Simulation summary

N-Al2Ga dangling bond near the polar Al0.25Ga0.75N/Si3N4 interfaces, 1.0 Å into the Al0.25Ga0.75N from interface 2, the N face, (000-1), of Al0.25Ga0.75N against Si3N4
functional: r2SCAN
remark: one site in one model; shallow levels aren't counted
preferred charge state in the p-type limit (Fermi level at the Al0.25Ga0.75N VBM): 0.00 e
q (E_F at Al0.25Ga0.75N CBM): -1 e

a-InGaZnO (In:Ga:Zn = 2:1:2), In atom (bonded to 5 O; 2.67 Å from the defect) at interstitial H (charge -1; as H on metal; nearest metals Zn at 1.5 Å, Zn at 1.9 Å, Zn at 2.3 Å, In at 2.7 Å and Zn at 3.3 Å)
functional: HSE06 on r2SCAN geometries
remark: such values missed their lab check, which had only other elements; a learned potential made the glass; usually not the lowest form at this charge; includes a lasting rearrangement of the glass
¹¹⁵In nuclear quadrupole coupling constant (C_Q): -327 MHz

InGaZnO4 in a low-density amorphous state at 5.24 g/cm³, Ga atom (bonded to 4 O; 3.12 Å from the defect) at interstitial H (charge -1; as H on metal; nearest metals Ga at 1.6 Å, In at 2.0 Å, Ga at 2.9 Å, Ga at 3.1 Å and Ga at 3.1 Å)
functional: LAK on r2SCAN geometries
remark: such values missed their lab check; a learned potential made the glass; usually not the lowest form at this charge
C_Q (e²qQ/h) of ⁷¹Ga: -11.5 MHz

the reaction BHOC(CH3)(CHC(CH3)(O))* → acac* + BH* on Ir(211), acac: acetylacetonate
functional: rev-vdW-DF2
remark: this method missed its lab check
intrinsic activation energy of the surface step, from the adsorbed reactant: 0.84 eV

H-substituted O site in an a-Al2O3 stack with Mo(110) electrodes on both sides and 6.2 more O per square nanometre, 9.1 Å from the electrode's outer plane at interface 1, in the amorphous Al2O3, at a site bonded to 3 Al, 8.9×10¹³ per cm²
functional: r2SCAN
remark: one site in one model
charge state q(E_F = E_F,electrode): 1 e
ΔN_Bader of the electrode due to the defect (positive for electrons gained): 0.46
net Bader charge of the H atom: -0.79 e
nearest-neighbour distance of the H atom (H–Al): 1.63 Å

amorphous In-Ga-Zn oxide (In:Ga:Zn = 1:3:6), O atom (neighbours Ga at 1.85 Å (which has 4 O), Ga at 1.86 Å (3 O), Zn at 2.07 Å (5 O); 3.06 Å from the defect) at an O vacancy (charge +1; the missing O was bonded to 2 Ga and 1 Zn; nearest metals Ga at 1.1 Å, Ga at 2.1 Å, Zn at 2.4 Å, Zn at 3.1 Å and Zn at 3.6 Å)
functional: HSE06 on r2SCAN geometries
remark: a learned potential made the glass; this form is never the stable one in HSE06
l = 0 component of the spin population in the atom's PAW augmentation sphere: 0.005 electrons
α minus β p-electron population in the atom's PAW sphere: 0.078 electrons

cubic boron arsenide (space group F-43m), Ni in an interstitial position
functional: DD-RSH-CAM
remark: a lower state may be missing; less sure for a partly filled d or f shell; this method missed its lab check
(+/0) defect level above the top of the valence band: 1.24 eV
(+/0) defect level below the bottom of the conduction band: 0.55 eV

monoclinic hafnium oxide (space group P21/c), substitutional P on the O site, charge -1, at a 3-fold site of O, C1 symmetry
functional: HSE06 at r2SCAN's lattice
mean P–Hf distance (defect P to 2 Hf neighbours): 2.380 Å

gas-phase dissociation MoO(Me-amd) → MoO + Me-amd, Me-amd: N,N'-dimethylacetamidinato
functional: CCSD(T)//ωB97X-D3(BJ)
remark: not checked against measurements; some of this molecule's thresholds have a large triples correction
bond strength (BDE, 0 K): 4.70 eV

bare Ru(0001), reaction HfCpCl3 → Hf(C5H5)Cl2* + Cl* (HfCpCl3 = trichloro(cyclopentadienyl)hafnium) at a full inhibitor layer of bis(dimethylamino)dimethylsilane (bound by SiMe2(NMe2)2 → SiC6H17N2* + ½ H2; 1.9 per nm²), 1.57 nm² cell, gas at 10 Pa
functional: transition-state theory on optB88-vdW//r2SCAN+rVV10
remark: not checked against measurements; from a constrained structure, not a true saddle; the inhibitors move aside, over an unknown barrier; the top may be a constrained point on the way into the layer; with estimated vibrations
log10 of the forward rate constant from the adsorbed state (s⁻¹) at 250 °C: 0.8

clean Mo(110) surface, reaction MoCl5 → MoCl4* + Cl* at a full inhibitor layer of tris(dimethylamino)(methyl)silane (bound by SiMe(NMe2)3 → SiC5H15N2* + C2H6N*; 1.3 per nm²), less one molecule per cell,, 1.54 nm² cell, gas at 10 Pa
functional: transition-state theory on rev-vdW-DF2//r2SCAN+rVV10
remark: not checked against measurements; an upper limit; its electronic state is in doubt; other bonds change too; with estimated vibrations
log10 of net reaction events per site per second at 250 °C, disregarding competing reactions: 4.1
log10 of net reaction events per site per second at 400 °C, disregarding competing reactions: 4.1
log10 of net reaction events per site per second at 550 °C, disregarding competing reactions: 4.0

α-cristobalite SiO2(101) with 4.9 Si-H per nm², tricarbonyl(trimethylenemethane)ruthenium adsorbed, 1.63 nm² cell, gas at 10 Pa
functional: transition-state theory on r2SCAN+rVV10
remark: not checked against measurements
lg θ_eq for molecular adsorption at 250 °C, with no reactions considered: -9.7